Simulation summary

PBEsol run on (Y, W) co-doped anatase TiO2 (2 Y_Ti + 1 W_Ti in 8 f.u.), lowest arrangement found, stress-free, space group P1, the ideal anatase cell's axes a ≤ b (remark: not checked against measurements; the anatase cell is partly reconstructed; the cell is polar, so this may be a frozen ferroelectric's response; includes local shifts around the defects) finished: ionic polarization from formal charges = 13.6 μC/cm²
r2SCAN+rVV10 run on perovskite SrTiO3 with 2 La for Sr and 2 Sc for Ti in 8 formula units, one quasi-random cell, stress-free, space group Cc, pseudocubic axes a ≤ b ≤ c (remark: not checked against measurements; the cell is polar, so this may be a frozen ferroelectric's response; omits the quantum motion that keeps real SrTiO3 non-polar; includes local shifts around the defects) finished: ionic polarization from formal charges = 16.3 μC/cm²
r2SCAN+rVV10 run on r-TiO2 (rutile phase), (111) film at +0.5% biaxial strain, space group C2/c, the ideal rutile cell's axes a ≤ b (remark: not checked against measurements; its symmetry isn't settled; undoped rutile TiO2 comes out much too soft) finished: ionic polarization from formal charges = 0.0 μC/cm²
r2SCAN+rVV10 run on perovskite SrTiO3 with 1 Sc for Ti and 1 F for O in 4 formula units, lowest arrangement found, stress-free, space group P1, pseudocubic axes a ≤ b ≤ c (remark: not checked against measurements; functionals disagree on how polar it is; the cell is polar, so this may be a frozen ferroelectric's response; omits the quantum motion that keeps real SrTiO3 non-polar; includes local shifts around the defects) finished: ionic polarization from formal charges = 4.6 μC/cm²
LDA run on rutile TiO2 with 1 Al for Ti and 1 P for Ti in 8 formula units, lowest arrangement found, stress-free, space group P1, the ideal rutile cell's axes a ≤ b (remark: not checked against measurements; the cell is polar, so this may be a frozen ferroelectric's response; undoped rutile TiO2 comes out much too soft; includes local shifts around the defects) finished: ionic polarization from formal charges = 28.0 μC/cm²
LDA run on TiO2 in the rutile structure with Mg on 1 of the Ti sites and 1 O site left vacant in 8 formula units, lowest arrangement found, (001) film at 0% biaxial strain, space group Cm, the ideal rutile cell's axes a ≤ b (remark: not checked against measurements; the cell is polar, so this may be a frozen ferroelectric's response; undoped rutile TiO2 comes out much too soft; includes local shifts around the defects) finished: ionic polarization from formal charges = 15.5 μC/cm²
PBEsol run on perovskite CaTiO3 with 1 Sc for Ti and 1 Nb for Ti in 8 formula units, lowest arrangement found, stress-free, space group P1, pseudocubic axes a ≤ b ≤ c (remark: not checked against measurements; the cell is polar, so this may be a frozen ferroelectric's response; includes local shifts around the defects) finished: ionic polarization from formal charges = 7.0 μC/cm²
PBEsol run on TiO2 in the rutile structure with Al on 2 of the Ti sites and 1 O site left vacant in 16 formula units, lowest arrangement found, (101) film strained 50% of the way to the lattice of SnO2, space group P1, the ideal rutile cell's axes (remark: not checked against measurements; the rutile cell can't hold a distortion that may lower it; for one orientation of the dopants; the cell is polar, so this may be a frozen ferroelectric's response; undoped rutile TiO2 comes out much too soft; includes local shifts around the defects) finished: ionic polarization from formal charges = 11.2 μC/cm²